{"compound": "Si(100)-(2×1) with one Si–NH2 and one Si–H on every dimer (same-side NH2 ordering along the row)", "system": "reaction N-H* + BCl3 → N-BCl2* + HCl (first ligand exchange), 1.18 nm² cell", "method": "r²SCAN+rVV10", "remark": "this method missed its lab check on barriers", "activation energy E_a measured from the adsorbed state [eV]": 0.35, "energy of the activated complex with the isolated reactants taken as zero [eV]": -1.13, "reverse barrier (from an intermediate) [eV]": 0.40, "overall ΔE‡ including the desorption step (greatest rise from any state to any that follows it) [eV]": 0.92}
{"compound": "disordered RuO2 layer on Ru(0001), with 3.8 OH per nm² (a model of ruthenium's native oxide)", "system": "reaction Hf(NMe2)4 → C8H23HfN4* + H* (by C-H scission; Hf(NMe2)4 = tetrakis(dimethylamido)hafnium), 1.57 nm² cell", "method": "r²SCAN+rVV10", "remark": "this method missed its lab check on barriers; a structure isn't fully relaxed; includes a change of the surface's moments; includes a rearrangement of the surface; one patch of a glass that a learned potential made", "activation barrier relative to the adsorbed state [eV]": 1.02}